skippenite (Bi2Se2Te) [R-3m, no. 166], isolated sheet, 1 layer by PBE+D3(BJ) => mean distance to the closest neighbouring atom 2.941 angstrom, thickness between the outermost atoms 7.320 angstrom, length of lattice vector a 4.200 angstrom
hexagonal lanthana [P-3m1, no. 164], substitutional Zr impurity at the La site (ZrLa), 1 in 12 by WC (remark: doubtful: it includes the strain energy of another functional's geometry) => energy of substitution 1.9 eV
Ga4AlAs5 [R3m], Cd substituting for Ga (site 4 of 4), 1 in 16 by DFT-PBE => theoretical energy gap between occupied and unoccupied states 0.000 eV
Bi2InS2SbTe4, substitutional Mg impurity at the Bi site (MgBi) (site 2 of 2) in a sheet, 1 in 4 by DFT-PBEsol => energy of substitution -0.5 eV
CHf2N2Ti [P-3m1, no. 164] by PET-OMat-S (machine-learned potential) => elastic constant C44 172.2 GPa, Poisson's ratio from the Hill-averaged bulk and shear moduli 0.228, longitudinal sound velocity vl (polycrystalline) 6.527 km s⁻¹, shear sound speed (polycrystalline) 3.877 km s⁻¹, elastic Debye temperature θD 569.3 K
Nb2MoN3 [Cmcm], neutral Nb vacancy, 36-atom cell by DFT-PBE => average DOS within approximately ±0.4 eV of the Fermi level 0.261 states/eV per atom
Al5Ni2(11-20) surface [R-3m, no. 166], 7.1 Å film by DFT-r2SCAN => average DOS within approximately ±0.2 eV of the Fermi level 0.515 states/eV per atom
Ag4Ge2Mg2S3Te5 [P1, no. 1] by DFT-PBEsol => mean atomic volume 27 A^3/atom
PbSn3O4 [P4mm], sheet, 3 layers by HSE06@PBE (remark: doubtful) => E_vac − E_CBM 2.6 eV
CoPd, (001) film, about 9 Å thick ({311} on the underlying cubic axes), with Rh for the outermost Pd by DFT-PBEsol => average DOS within approximately ±0.2 eV of the Fermi level 1.280 states/eV per atom, spin polarisation in the vicinity of the Fermi level -53.28 %, highest spin moment of any atom 1.930 Bohr magnetons
BrI2Na3(11-20) surface [P-6m2, no. 187], 8.6 Å film by DFT-HSE06 => theoretical Eg 4.6 eV
Li2TiO3 (lithium metatitanate) [Immm, no. 71], (0 1 0) surface, 3.9 Å film by PBEsol+U => ionization energy 6.0 eV
GaSb (gallium antimonide), (1 1 0) surface, 12.8 Å film by HSE06@PBE => E_vac − E_CBM 3.8 eV; vs lab value: electron affinity 4.06 eV (single crystal, (110) face, photoelectric threshold minus gap)
Au2Ga2In [P6_3/mmc, no. 194] by DFT-PBEsol => average DOS within approximately ±0.4 eV of the Fermi level 0.325 states/eV per atom
BiIn7 [P-6m2, no. 187], substitutional Pb impurity at the In site (PbIn) (site 3 of 3), 7.14% Pb by DFT-PBEsol (remark: doubtful: the k-mesh, or the interpolation on it, may be too coarse) => average DOS within approximately ±0.4 eV of the Fermi level 0.457 states/eV per atom
CSi3(11-20) surface [R3m, no. 160], 4.9 Å film by DFT-PBEsol => average DOS within approximately ±0.2 eV of the Fermi level 0.360 states/eV per atom
Sr2HfTiO6 [I4/m], (100) surface, 5.6 Å film by DFT-PBE (remark: doubtful: it includes the strain energy of another functional's geometry) => E_surf 1.0 J m⁻²
Ga2AlAs2Sb [I-4m2], (100) surface, 6.3 Å film by DFT-PBE => ionization energy 4.8 eV
Hf2O8TiV [P1, no. 1], neutral vacancy on the Hf sublattice (v_Hf) (site 1 of 2), 36-atom cell, from the pure elements by DFT-r2SCAN (remark: doubtful) => E_f 10.0 eV
Al4As3In2P3 [Cm, no. 8] by DFT-r2SCAN => length of lattice vector a 13.37 angstrom, lattice parameter b 4.042 angstrom, lattice parameter c 11.45 angstrom, lattice parameter β (conventional cell) 115.3 degrees
S3TeZn4(11-20) surface [P3m1, no. 156], 7.8 Å film by RPBE (remark: doubtful: it includes the strain energy of another functional's geometry) => E_surf 0.2 J m⁻²
N7Sc4Y3 [C2/m, no. 12] by DFT-r2SCAN => length of lattice vector a 10.97 angstrom, lattice parameter b 3.316 angstrom, lattice parameter c 9.922 angstrom, lattice parameter β (conventional cell) 95.44 degrees
Pb5S2Se2Te(11-20) surface [R-3m, no. 166], 6.5 Å film by DFT-PBEsol => E_surf 0.6 J m⁻²
SrPbS2O6 [Pm] by DFT (LDA) (remark: doubtful: it includes the strain energy of another functional's geometry) => E_f -2.1 eV/atom